Computed values

When a Na atom occupying an Al lattice site (Na$_\text{Al}$) in wurtzite AlN (space group P6$_3$mc, No. 186) (charge -1, spin 1/2, about Cs symmetry, nucleus: Na with 4 N at 2.17 to 2.22 Å, part of the defect, 2.22 Å from the atom with the most spin) is calculated with r2SCAN on HSE06 geometries, the quadrupole coupling eQVzz/h of ²³Na is 5.76 MHz and the net spin on the atom (in its Voronoi cell) is 0.026 electrons.